Simulation summary

β-Al0.25In0.25Ga1.5O3/β-Ga2O3 heterostructure, (001) orientation, at the in-plane lattice constant of β-Ga2O3; a dielectric-dependent hybrid+SOC (remark: this method failed a lab check: barrier for holes); valence band offset of β-Al0.25In0.25Ga1.5O3 with respect to β-Ga2O3 0.00674 eV
InxGa1−xSb (x = 0.5625)/InxGa1−xSb (x = 0.5) heterostructure, (001) orientation, at the in-plane lattice constant of In0.0625Ga0.9375Sb; HSE06+SOC; valence band offset of In0.5625Ga0.4375Sb with respect to In0.5Ga0.5Sb 0.0222 eV; theoretical band gap of In0.5625Ga0.4375Sb 0.251 eV; theoretical band gap of In0.5Ga0.5Sb 0.320 eV
MgS1−xSex (x = 0.5)/In0.125Ga0.875As0.75P0.25 heterostructure, (110) orientation, at the in-plane lattice constant of Ge; HSE06+SOC; valence band offset of MgS0.5Se0.5 with respect to In0.125Ga0.875As0.75P0.25 -1.98 eV; theoretical band gap of MgS0.5Se0.5 3.84 eV; theoretical band gap of In0.125Ga0.875As0.75P0.25 1.38 eV
Al0.375Ga0.625N/AlN on Al0.375Ga0.625N(0001); HSE06+SOC (remark: this method failed a lab check: barrier for holes); valence band offset of Al0.375Ga0.625N with respect to AlN 0.306 eV
Ge/GaAs0.5P0.375Sb0.125 heterostructure, (110) orientation, at the in-plane lattice constant of GaAs; HSE06+SOC; valence band offset of Ge with respect to GaAs0.5P0.375Sb0.125 0.471 eV; theoretical band gap of Ge 0.711 eV; theoretical band gap of GaAs0.5P0.375Sb0.125 1.35 eV
CdS0.375Se0.625/In0.8125Al0.1875As on Zn0.0625Cd0.9375Se(110); HSE06+SOC; valence band offset of CdS0.375Se0.625 with respect to In0.8125Al0.1875As -0.914 eV; theoretical band gap of CdS0.375Se0.625 1.53 eV; theoretical band gap of In0.8125Al0.1875As 0.537 eV
LaAlxSc1−xO3 (x = 0.25)/PbHfO3 heterostructure, (001) orientation, at the in-plane lattice constant of NdScO3; a dielectric-dependent hybrid+SOC; valence band offset of LaAl0.25Sc0.75O3 with respect to PbHfO3 -0.652 eV; theoretical band gap of LaAl0.25Sc0.75O3 6.26 eV; theoretical band gap of PbHfO3 3.10 eV
In0.1875Al0.25Ga0.5625N/AlxGa1−xN (x = 0.5) heterostructure, (0001) orientation, at the in-plane lattice constant of GaN; HSE06+SOC (remark: this method failed a lab check: barrier for holes); valence band offset of In0.1875Al0.25Ga0.5625N with respect to Al0.5Ga0.5N 0.278 eV
SrZrO3/SrZrxSn1−xO3 (x = 0.75) heterostructure, (001) orientation, at the in-plane lattice constant of LaLuO3; a dielectric-dependent hybrid+SOC; valence band offset of SrZrO3 with respect to SrZr0.75Sn0.25O3 0.0415 eV; theoretical band gap of SrZrO3 5.83 eV; theoretical band gap of SrZr0.75Sn0.25O3 6.01 eV
β-(AlxGa1−x)2O3 (x = 0.25)/β-(AlxGa1−x)2O3 (x = 0.375) heterostructure, (−201) orientation, at the in-plane lattice constant of β-Al0.5Ga1.5O3; a dielectric-dependent hybrid+SOC (remark: this method failed a lab check: barrier for holes); valence band offset of β-Al0.5Ga1.5O3 with respect to β-Al0.75Ga1.25O3 0.0891 eV
NaSbO3/KTaO3 heterostructure, (001) orientation, at the in-plane lattice constant of SrTiO3; a dielectric-dependent hybrid+SOC; valence band offset of NaSbO3 with respect to KTaO3 -0.515 eV; theoretical band gap of NaSbO3 3.32 eV; theoretical band gap of KTaO3 3.85 eV
AlxGa1−xN (x = 0.1875)/AlxGa1−xN (x = 0.3125) heterostructure, (0001) orientation, at the in-plane lattice constant of Al0.1875Ga0.8125N; HSE06+SOC (remark: this method failed a lab check: barrier for holes); valence band offset of Al0.1875Ga0.8125N with respect to Al0.3125Ga0.6875N 0.120 eV
Mg0.375Zn0.625O/ZnO on In0.375Al0.625N(0001); HSE06+SOC (remark: this method failed a lab check: barrier for holes); valence band offset of Mg0.375Zn0.625O with respect to ZnO -0.298 eV
La0.5Bi0.5ScO3/Ba0.5Sr0.5TiO3 on Ba0.5Sr0.5TiO3(001); a dielectric-dependent hybrid+SOC; valence band offset of La0.5Bi0.5ScO3 with respect to Ba0.5Sr0.5TiO3 0.686 eV; theoretical band gap of La0.5Bi0.5ScO3 3.78 eV; theoretical band gap of Ba0.5Sr0.5TiO3 3.29 eV
GaN/In0.1875Al0.5Ga0.3125N heterostructure, (10−10) orientation, at the in-plane lattice constant of GaN; HSE06+SOC (remark: this method failed a lab check: barrier for holes); valence band offset of GaN with respect to In0.1875Al0.5Ga0.3125N 0.176 eV
ZnSe/Si0.03125Ge0.96875 on GaAs(110); HSE06+SOC; valence band offset of ZnSe with respect to Si0.03125Ge0.96875 -1.56 eV; theoretical band gap of ZnSe 2.32 eV; theoretical band gap of Si0.03125Ge0.96875 0.720 eV
InP/CdS heterostructure, (110) orientation, at the in-plane lattice constant of InP; HSE06+SOC; valence band offset of InP with respect to CdS 0.909 eV; theoretical band gap of InP 1.38 eV; theoretical band gap of CdS 2.09 eV; vs experiment: the interface of InP with CdS: valence band offset = 0.77 eV (InP's edge is the higher, (110) face, crystalline CdS on InP(110), photoemission)
Hg0.25Mg0.75Se0.75Te0.25/In0.1875Al0.8125As0.375Sb0.625 heterostructure, (110) orientation, at the in-plane lattice constant of GaSb; HSE06+SOC; valence band offset of Hg0.25Mg0.75Se0.75Te0.25 with respect to In0.1875Al0.8125As0.375Sb0.625 -1.19 eV; theoretical band gap of Hg0.25Mg0.75Se0.75Te0.25 1.83 eV; theoretical band gap of In0.1875Al0.8125As0.375Sb0.625 1.45 eV
Zn0.5625Cd0.4375Se/In0.8125Ga0.1875As0.375P0.625 on InP(110); HSE06+SOC; valence band offset of Zn0.5625Cd0.4375Se with respect to In0.8125Ga0.1875As0.375P0.625 -0.634 eV; theoretical band gap of Zn0.5625Cd0.4375Se 1.76 eV; theoretical band gap of In0.8125Ga0.1875As0.375P0.625 1.05 eV
LaAl0.75Y0.25O3/NaNb0.75Sb0.25O3 on SrTiO3(001); a dielectric-dependent hybrid+SOC; valence band offset of LaAl0.75Y0.25O3 with respect to NaNb0.75Sb0.25O3 0.00709 eV; theoretical band gap of LaAl0.75Y0.25O3 6.40 eV; theoretical band gap of NaNb0.75Sb0.25O3 3.75 eV
β-(AlxGa1−x)2O3 (x = 0.375)/β-Al1.25In0.5Ga0.25O3 heterostructure, (001) orientation, at the in-plane lattice constant of β-Al1.25In0.5Ga0.25O3; a dielectric-dependent hybrid+SOC (remark: this method failed a lab check: barrier for holes); valence band offset of β-Al0.75Ga1.25O3 with respect to β-Al1.25In0.5Ga0.25O3 0.0881 eV
β-Al0.25Ga1.75O3/β-Al0.75Ga1.25O3 on β-Al0.75Ga1.25O3(001); a dielectric-dependent hybrid+SOC (remark: this method failed a lab check: barrier for holes); valence band offset of β-Al0.25Ga1.75O3 with respect to β-Al0.75Ga1.25O3 0.0584 eV
LaYO3/BaxSr1−xZrO3 (x = 0.5) heterostructure, (001) orientation, at the in-plane lattice constant of Ba0.5Sr0.5ZrO3; a dielectric-dependent hybrid+SOC; valence band offset of LaYO3 with respect to Ba0.5Sr0.5ZrO3 0.301 eV; theoretical band gap of LaYO3 6.89 eV; theoretical band gap of Ba0.5Sr0.5ZrO3 5.50 eV
β-AlxIn1−xGaO3 (x = 0.5)/β-AlInxGa1−xO3 (x = 0.5) heterostructure, (010) orientation, at the in-plane lattice constant of β-Al0.75In0.5Ga0.75O3; a dielectric-dependent hybrid+SOC (remark: this method failed a lab check: barrier for holes); valence band offset of β-Al0.5In0.5GaO3 with respect to β-AlIn0.5Ga0.5O3 0.250 eV